## bare RuAl(110), surface Ru atom (bonded to 6 Al and 4 Ru, and to N of the adsorbate; 0.2 Å above the adsorbate-free surface's top heavy atom; one of 2 alike) beside intact adsorbed SiMe2(NMe2)2, coverage 1.00 per nm²
PBEsol ΔSCF on r²SCAN+rVV10 geometries results
remark: its lab check passed, but had no case like this
Ru 3d5/2 BE shift from the substrate signal: 0.16 eV

## amorphous In-Ga-Zn oxide (In:Ga:Zn = 2:1:3), O atom (neighbours Zn at 2.02 Å (which has 4 O), In at 2.11 Å (4 O), In at 2.24 Å (6 O), In at 2.30 Å (6 O); 5.44 Å from the defect) at an O vacancy (charge +1; the missing O was bonded to 2 In, 1 Ga and 1 Zn; nearest metals In at 2.4 Å, In at 2.4 Å, Zn at 2.5 Å, Ga at 2.7 Å and Ga at 3.2 Å)
HSE06 on r²SCAN geometries results
remark: not checked against measurements; a learned potential made the glass; it may ionize in a larger cell; this form is never the stable one in HSE06
isotropic ¹⁷O hyperfine constant a_iso: -63.8 MHz
¹⁷O hyperfine coupling Axx (smallest-magnitude principal value): -51.0 MHz
principal ¹⁷O hyperfine coupling constant of intermediate magnitude: -51.1 MHz
¹⁷O hyperfine principal value (largest in magnitude): -89.1 MHz

## reaction AlHF(g) → AlF(g) + H(g)
B2GP-PLYP-D3(BJ)//ωB97X-D3(BJ) results
remark: not checked against measurements
BDE at 0 K: 1.37 eV

## dissociation of adsorbed CCCHO into adsorbed CHCC and O on Mo(111)
r²SCAN+rVV10//rev-vdW-DF2 results
remark: not checked against measurements
ΔE of reaction with adsorbates at infinite separation: -0.93 eV

## CH4 on Ni/Si-terminated NiSi(111)
rev-vdW-DF2 results
remark: this method missed its lab check
adsorption energy E_ads (negative = bound): -0.16 eV

## B-Ta2O5, substitutional Zr impurity at the Ta site
r²SCAN with HSE06 band edges + a polaron self-interaction correction results
remark: a charge may not be stable; such peaks were too low in GaN; this method missed its lab check on levels
luminescence band maximum for radiative capture of an electron by the defect with charge 0: 2.72 eV

## amorphous ternary oxide containing indium and zinc in a mole ratio of 1 to 1, In atom (bonded to 6 O; 3.06 Å from the defect) at interstitial H (charge -1; as H on metal; nearest metals Zn at 1.7 Å, In at 1.8 Å, In at 3.1 Å, Zn at 3.1 Å and In at 3.3 Å)
LAK on r²SCAN geometries results
remark: such values missed their lab check, which had only other elements; a learned potential made the glass; usually not the lowest form at this charge; includes a lasting rearrangement of the glass
¹¹⁵In NQCC (C_Q): 188 MHz

## freestanding (100)-oriented ZrO2 thin film 6 cation layers thick, cut from the ferroelectric orthorhombic Pca2_1 phase, ε_biaxial = -1.5%, bare slab, polar axis ∥ [001]
HSE06 on r²SCAN+rVV10 geometries results
remark: not checked against measurements; the k-mesh can miss a band edge
ionization energy averaged over both surfaces: 8.45 eV
χ (mean of both faces): 3.22 eV
calculated electronic band gap (counting any surface states): 5.23 eV

## acetylacetone (enol) adsorbed on hydroxylated hexagonal La2O3(0001), with 10.0 OH per nm², 0.83 intact molecules per nm²
RPBE-D3//r²SCAN+rVV10 results
remark: not checked against measurements; one of several forms of this termination; the surface is metastable, as it has a lower form; at best metastable, as a reacted form is lower in r2SCAN+rVV10; a bond of the surface opens
adsorption energy (negative if bound): -0.55 eV

## clean W(110) surface, surface W atom (bonded to 2 H and 10 W, and to S of the adsorbate; 0.1 Å above the adsorbate-free surface's top heavy atom) beside reacted H2S (split into S (on W) and 2 × H (on W)), θ = 0.88 nm⁻²
r²SCAN on r²SCAN+rVV10 geometries results
remark: other products may be lower
Bader effective charge of tungsten in the ground state: 0.45 e
q_Bader(W) with the core hole (hole charge included): -0.12 e

## freestanding (111)-oriented HfO2 thin film 5 cation layers thick, cut from the ferroelectric orthorhombic Pca2_1 phase, c as the polar axis, 2 surface oxygen exchanged one-for-one for NH on each side per 45 Å² cell
r²SCAN+rVV10 results
remark: not checked against measurements; sensitive to the arrangement of H; the k-mesh can miss a band edge
electron affinity χ of the positively poled surface, referenced to the bulk conduction band minimum: 0.34 eV
bulk-referenced electron affinity (negative polarization face): 1.83 eV

## F-exchanged Si(100)-(2×1):H (one H per dimer atom) with 5.1 H per nm² converted to F, removal of one surface atom as SiF4(g), 1.18 nm^2 surface supercell
HSE06//r²SCAN+rVV10 results
remark: not checked against measurements; an upper bound
ΔE_rem (minimum over sites found, any ligands supplied by the surface): 4.33 eV

## gas-phase dissociation Ta(NtBu)(NH2)2 → Ta(NtBu)(NH2) + NH2
ωB97M-V//ωB97X-D3(BJ) results
remark: not checked against measurements
BDE at 0 K: 4.53 eV

## (0001) surface of β-Si3N4 bearing 6.0 NH2 and 6.0 NH per square nanometer, band of the bend of NH bonded to two Si (one mode per cell) at the reacting site after the step N-MoF5* + NH3 → N-MoF4(NH2)* + HF (earlier: MoF6 binds at N-H and loses F as HF; one surface proton had also moved), supercell cross-section 1.5 nm²
r²SCAN+rVV10 results
remark: not checked against measurements; the product may have lower forms
out-of-plane IR intensity per cell: 1.8 km/mol

## Cu in Fm-3m, pair of substitutional Ag and Cl atoms on the Cu sublattice, 108 atoms in the defect-free supercell
r²SCAN results
pair separation r(Ag–Cl) for the most stable structure identified: 2.82 angstrom

## CdCu2Zr in Fm-3m, crystal structure from r2SCAN
PBEsol + Boltzmann transport with a constant mean free path results
remark: the same calculation in r2SCAN missed its lab check
apparent carrier concentration from the magnitude of the mean Hall coefficient at 295 K: 1.69 ×10²² cm⁻³
Hall mobility per nanometre of carrier mean free path (T = 295 K): 2.33 cm²/(V s)